An O atom (bonded to 1 In and 2 Ga; 2.50 Å from the defect) at an O vacancy (charge 0; the missing O was bonded to 1 In and 2 Ga; nearest metals Ga at 1.9 Å, In at 2.2 Å, Ga at 3.0 Å, In at 3.0 Å and Zn at 3.5 Å) in non-crystalline InGaZnO4 was studied in HSE06 on r²SCAN geometries (remark: such values missed their lab check; a learned potential made the glass; includes a lasting rearrangement of the glass), where its quadrupole coupling C_Q of ¹⁷O equals 5.13 MHz.

Within PBEsol, rutile TiO2 with 1 Mg for Ti and 1 O vacancy in 16 formula units (lowest arrangement found, stress-free, space group Cm, the ideal rutile cell's axes a ≤ b, single domain at 0 K and fixed strain) (remark: the same calculation in r2SCAN+rVV10 missed its lab check; the cell is polar, so this may be a frozen ferroelectric's response; undoped rutile TiO2 comes out much too soft) is found to have a permittivity between fields of ±1 MV/cm (along b) of 170, a polarization induced by 1 MV/cm (along b, in the stiffer sense) of 14.06 μC/cm², an energy density stored at 1 MV/cm (along b, in the stiffer sense) of 6.36 J/cm³, a polarization induced by 1 MV/cm (along b, in the softer sense) of 15.92 μC/cm² and an energy density stored at 1 MV/cm (along b, in the softer sense) of 7.44 J/cm³.

Within RPBE//rev-vdW-DF2, Cu(cyclo[CCHCHCHCH])(P(CH3)3) adsorbed on Al-terminated θ-CuAl2(001) (remark: the same calculation in rev-vdW-DF2 missed its lab check; some starts fell apart, so it may be short-lived) is found to have a formation energy (against Cu(s), CH4(g), PH3(g) and H2(g)) of 8.10 eV.

An ordered monolayer of the thiol C6HF5S (R-SH → RS* + H*, R = pentafluorophenyl, H* on a surface anion) on pristine (0001) face of the α polymorph of Al2O3 (coverage 3.41 molecules nm⁻², 2 per surface cell) was studied in rev-vdW-DF2 (remark: this kind of calculation missed its lab check; such changes were mostly too negative), where its change in work function on coating (the step in the vacuum level, with no band bending) equals 1.58 eV.

Within B2GP-PLYP-D3(BJ)//ωB97X-D3(BJ), the gas-phase dissociative electron attachment e⁻ + Ca(OH) → Ca + OH⁻ (remark: not checked against measurements) is found to have a thermochemical threshold energy at 0 K of 2.25 eV.

The reaction MoCp2H2 → MoH2(C5H5)* + C5H5* (MoCp2H2 = bis(cyclopentadienyl)dihydridomolybdenum) at a full inhibitor layer of bis(dimethylamino)dimethylsilane (bound by SiMe2(NMe2)2 → SiC4H12N* + C2H6N*; 1.1 per nm²), less one molecule per cell, on TiN (100), bare (1.78 nm² supercell) was studied in optB88-vdW//r²SCAN+rVV10 (remark: not checked against measurements; a spectator ligand has slipped on or left its metal; an unconfirmed saddle; its electronic state is in doubt), where its transition-state energy (relative to the separated reactants) equals -0.47 eV, its activation barrier (from the adsorbed state) equals 1.50 eV and its shift of the transition-state energy by the inhibitor (inhibited less uninhibited surface, each at its best site) equals 1.48 eV.

Within transition-state theory on optB88-vdW//r²SCAN+rVV10, the reaction Mo(PhEt)2 → C16H19Mo* + H* (by C-H scission; Mo(PhEt)2 = bis(ethylbenzene)molybdenum) at a full inhibitor layer of pyridine (bound by pyridine → C5H4N* + ½ H2; 4.7 per nm²) on bare W(110) (1.48 nm² cell, gas at 10 Pa) (remark: not checked against measurements; the inhibitors move aside, over an unknown barrier; with estimated vibrations) is found to have a Arrhenius activation energy of the reaction from the adsorbed state (250 °C) of 1.80 eV, a log10 of the rate constant of the reaction from the adsorbed state in s⁻¹ (250 °C) of -5.7 and a log10 of the reverse rate constant in s⁻¹ (250 °C) of 9.2.

Within r²SCAN+rVV10, antipolar orthorhombic ZrO2 (space group Pbca) in which lanthanum and silicon substitute for 12.5% and 6.25% of the cations, respectively, and 3.12% of the oxygen sites are left empty to compensate (fully relaxed, single Zr26La4Si2O62 SQS) is found to have a mean Bader charge of La of 2.16 e, a mean Bader charge of Zr of 2.67 e, a mean Bader charge of Si of 3.30 e and a mean Bader charge of O of -1.37 e.

interstitial fluorine in amorphous indium gallium zinc oxide (In:Ga:Zn = 2:1:3) (charge -1, as a fluoride ion, with F bonded to Zn at 1.99 Å, Zn at 2.00 Å, Zn at 2.34 Å, Zn at 2.36 Å) was studied in r2SCAN (remark: a learned potential made the glass), where its highest harmonic wavenumber of the defect's atoms, with the host held equals 397 cm-1 and its Bader charge of that F equals -0.80 e.

Within HSE06-D3(BJ)//r²SCAN+rVV10 with a CCSD(T) cluster correction, the etch step (*O)SiF3 + CH3F(g) → *OCH3 + SiF4(g) (CH3F breaking the last Si-O back bond; once the site has reacted with 1 HF) on amorphous SiO2 with a surface F coverage of 4.1 nm⁻² (Si center with bond distances of 1.56, 1.57 and 1.57 Å to F and 1.61 Å to O before reaction, 1.61 Å bond cleaved, 1.45 nm² simulation cell) (remark: not checked against measurements; a better way to the gas may need less; one patch of a glass that a learned potential made; one site of one small amorphous model; the surface is metastable, as it has a lower form) is found to have a desorption energy of the gaseous product of 0.37 eV.

Within r²SCAN+rVV10 + SOC, Hf_W–H_ad defect pair in a free-standing trigonal-prismatic (2H) WS2 monolayer (remark: the same atoms are lower as another defect; such values missed their lab check) is found to have a transition level above valence band (0/-1) of 0.55 eV, a transition level below conduction band (0/-1) of 1.17 eV and a transition level relative to the vacuum level (0/-1) of -5.18 eV.

The reaction La(TMEDA)* + 3 F* → La vacancy + LaF3(TMEDA)(g) (TMEDA = tetramethylethylenediamine) at a top La atom (originally bonded to 9 F) on (0001) surface of LaF3 (1.33 nm² surface cell) was studied in rev-vdW-DF2//r²SCAN+rVV10 (remark: not checked against measurements), where its desorption energy of the etch product equals 4.80 eV.

In/Ta co-substituted Pca2₁ Hf0.5Zr0.5O2 (In on 6.25% of cation sites, Ta on 6.25% of cation sites) (fully relaxed, single Hf14Zr14In2Ta2O64 SQS) was studied in HSE06 (remark: not checked against measurements), where its lattice constant a equals 5.259 Å, its lattice constant b equals 5.038 Å and its lattice constant c equals 5.072 Å.

Within r²SCAN+rVV10, an interfacial Si dangling bond (O₂Si back-bonds) at the Si(001)/SiO2 interface, structural model 2 (0.9 Å into the amorphous SiO2 from interface 1, total charge 0, reaction: Si• + HCl → Si-Cl + H) (remark: one path at one site in one model; not checked against measurements) is found to have an energy of the initial state relative to the neutral dangling bond alone and HCl in the gas of -0.42 eV, an energy of the final state relative to the neutral dangling bond alone and HCl in the gas of -0.20 eV and a reaction energy from separated reactants to separated products of -0.05 eV.

Within harmonic transition-state theory on RPBE//rev-vdW-DF2, the reaction CH3CCH* → CH2CCH* + H* on Si-terminated hexagonal MoSi2(10-11) is found to have a log10 of the forward rate constant in s⁻¹ (200 °C) of 5.0, a log10 of the forward rate constant in s⁻¹ (300 °C) of 6.3, a log10 of the forward rate constant in s⁻¹ (400 °C) of 7.3, a log10 of the backward rate constant in s⁻¹ (300 °C, per site at unit coverages) of 7.4 and a log10 of the reaction probability per collision from the gas (300 °C) of 0.0.

gaseous LaCl2Br (name: bromodichlorolanthanum) was studied in PBE0-D3(BJ)//ωB97X-D3(BJ), where its vertical ionization energy equals 10.31 eV.